Cd4BeS5 (space group I-4), electrons by r²SCAN + SOC → Seebeck coefficient at 300 K (doping 1e+18 per cm³) -286 μV/K, Seebeck coefficient at 300 K (doping 1e+19 per cm³) -116 μV/K, Seebeck coefficient at 300 K (doping 1e+20 per cm³) -31 μV/K